Calculations on 1T-NbTe2 (P-3m1) with LDA yield a mean density of states in a window of roughly ±0.2 eV centred on EF of 0.669 states/eV per atom and an average Fermi velocity of 4.511 10⁵ m/s.
With optB88-vdW, we obtain for Hg₂PF (R3m) (at a pressure of 6 GPa) a mean density of states in a window of roughly ±0.2 eV centred on EF of 0.153 states/eV per atom.
With PBE+D3(BJ), we obtain for ZrS₂ (Fm-3m) (remark: doubtful) a mean density of states in a window of roughly ±0.2 eV centred on EF of 0.144 states/eV per atom.
With revPBE, we obtain for NbNiSi (F-43m) a mean density of states in a window of roughly ±0.2 eV centred on EF of 0.971 states/eV per atom and an average Fermi velocity of 3.013 10⁵ m/s.
With r²SCAN, we obtain for Al₂CuCo (P4/mmm) (at a pressure of 8 GPa) a mean density of states in a window of roughly ±0.2 eV centred on EF of 0.263 states/eV per atom, an average Fermi velocity of 7.846 10⁵ m/s, a spin polarization P close to the Fermi level of 6.94 % and a maximum site-projected spin moment of 0.711 μB.
With PBE, we obtain for NbZrHfN₃ (Imm2) a mean density of states in a window of roughly ±0.2 eV centred on EF of 0.331 states/eV per atom.
With revPBE, we obtain for AuAl (Fd-3m) a mean density of states in a window of roughly ±0.2 eV centred on EF of 0.498 states/eV per atom and an average Fermi velocity of 8.748 10⁵ m/s.
With r²SCAN+D3(BJ), we obtain for VPtS4 (P2/m) (at 1 GPa) a mean density of states in a window of roughly ±0.2 eV centred on EF of 0.438 states/eV per atom, a spin polarization P close to the Fermi level of 62.01 % and a maximum site-projected spin moment of 1.216 μB.
Calculations on ordered Hf₀.₈Zr₀.₂C (I4/mmm) ((001)-plane biaxial strain: +1.5%) with WC yield a mean density of states in a window of roughly ±0.2 eV centred on EF of 0.138 states/eV per atom.
With r²SCAN, we obtain for MnS₂ (Pnnm) (remark: not the ground state; doubtful) a mean density of states in a window of roughly ±0.2 eV centred on EF of 0.265 states/eV per atom and a spin polarization P close to the Fermi level of -87.18 %.
With PBE, we obtain for LaNaSi₄ (Pmmm) a mean density of states in a window of roughly ±0.2 eV centred on EF of 0.527 states/eV per atom.
With PBEsol, we obtain for CuRu₂ (P4/mmm) a mean density of states in a window of roughly ±0.2 eV centred on EF of 1.512 states/eV per atom and an average Fermi velocity of 3.769 10⁵ m/s.
With PBE, we obtain for NiRu (P4/mmm) a mean density of states in a window of roughly ±0.2 eV centred on EF of 1.390 states/eV per atom and an average Fermi velocity of 3.714 10⁵ m/s.
With LAK, we obtain for Ac2ZnSn (Fm-3m) a mean density of states in a window of roughly ±0.2 eV centred on EF of 0.712 states/eV per atom and an average Fermi velocity of 4.394 10⁵ m/s.
With AM05, we obtain for Al₂NiCo (P4/mmm) a mean density of states in a window of roughly ±0.2 eV centred on EF of 0.572 states/eV per atom and an average Fermi velocity of 3.822 10⁵ m/s.
With PBE, we obtain for PbAl₂SrO₆ (P4/mmm) a mean density of states in a window of roughly ±0.2 eV centred on EF of 0.536 states/eV per atom.
Calculations on rock-salt ZrN (Fm-3m) ((110)-plane biaxial strain: +1.5%) with vdW-DF yield a mean density of states in a window of roughly ±0.2 eV centred on EF of 0.358 states/eV per atom, an average Fermi velocity of 9.496 10⁵ m/s, an E_strained − E_unstrained of 7.664 meV/atom and a direction-averaged in-plane stress σip (positive for tension) of 6.354 GPa.
With PBE, we obtain for antiperovskite AlSc₃C (remark: doubtful) a mean density of states in a window of roughly ±0.2 eV centred on EF of 0.201 states/eV per atom.
With PBE+D3(BJ)+SOC, we obtain for CuGa (Pm-3m) a mean density of states in a window of roughly ±0.2 eV centred on EF of 0.348 states/eV per atom and an average Fermi velocity of 10.53 10⁵ m/s.
With PBE, we obtain for a 2D sheet of VO₂ a mean density of states in a window of roughly ±0.2 eV centred on EF of 0.494 states/eV per atom, a spin polarization P close to the Fermi level of 99.54 % and a maximum site-projected spin moment of 0.846 μB.
With r²SCAN, we obtain for InAs (P6₃/mmc) a mean density of states in a window of roughly ±0.2 eV centred on EF of 0.356 states/eV per atom and an average Fermi velocity of 7.443 10⁵ m/s.
Calculations on SnCdTe2 (R-3m) (at 3 GPa) with PBE yield a mean density of states in a window of roughly ±0.2 eV centred on EF of 0.277 states/eV per atom and an average Fermi velocity of 7.027 10⁵ m/s.
Calculations on Co₃RuGeSi₃ (R3) ((0001)-plane biaxial strain: +0.75%) with PBEsol yield a mean density of states in a window of roughly ±0.2 eV centred on EF of 0.640 states/eV per atom, a spin polarization P close to the Fermi level of -41.20 %, a maximum site-projected spin moment of 0.276 μB and an E_strained − E_unstrained of 1.575 meV/atom.
Calculations on TiPtLa₂S₆ (Fm-3m) (lattice fixed to that of La₂NiTiS₆) with PBEsol yield a mean density of states in a window of roughly ±0.2 eV centred on EF of 0.453 states/eV per atom.